{"formula": "Cd5ZnO6", "sg": "C2/m", "xc": "r2SCAN meta-GGA", "mean Bader charge on cadmium atoms [e]": 1.25, "mean Bader charge on zinc atoms [e]": 1.31, "mean Bader charge on oxygen atoms [e]": -1.26}
{"formula": "TaV3Se8", "sg": "P-6m2", "xc": "r²SCAN+rVV10", "mean Bader charge on tantalum atoms [e]": 1.61, "mean Bader charge on vanadium atoms [e]": 1.37, "mean Bader charge on selenium atoms [e]": -0.71}
{"formula": "Y2Nb4Al3C3", "sg": "C2/c", "xc": "r2SCAN meta-GGA", "mean Bader charge on yttrium atoms [e]": 1.65, "mean Bader charge on niobium atoms [e]": 1.09, "mean Bader charge on aluminum atoms [e]": -0.67, "mean Bader charge on carbon atoms [e]": -1.89}
{"formula": "Fe5Rh4Ir", "sg": "P4/mmm", "xc": "r2SCAN meta-GGA", "mean Bader charge on iron atoms [e]": 0.71, "mean Bader charge on rhodium atoms [e]": -0.66, "mean Bader charge on iridium atoms [e]": -0.90}
{"formula": "MnPdCu2", "sg": "P4/mmm", "xc": "r2SCAN meta-GGA", "mean Bader charge on manganese atoms [e]": 0.81, "mean Bader charge on palladium atoms [e]": -0.64, "mean Bader charge on copper atoms [e]": -0.08}
{"formula": "Y3Pd4Sn", "sg": "Pm", "xc": "r2SCAN meta-GGA", "mean Bader charge on yttrium atoms [e]": 1.68, "mean Bader charge on palladium atoms [e]": -1.29, "mean Bader charge on tin atoms [e]": 0.12}
{"formula": "Ag5Au", "sg": "P4/mmm", "xc": "r2SCAN meta-GGA", "mean Bader charge on silver atoms [e]": 0.05, "mean Bader charge on gold atoms [e]": -0.23}
{"formula": "Sr2MnGaSe5", "sg": "Cmc21", "xc": "r²SCAN+rVV10", "mean Bader charge on strontium atoms [e]": 1.51, "mean Bader charge on manganese atoms [e]": 1.21, "mean Bader charge on gallium atoms [e]": 1.06, "mean Bader charge on selenium atoms [e]": -1.06}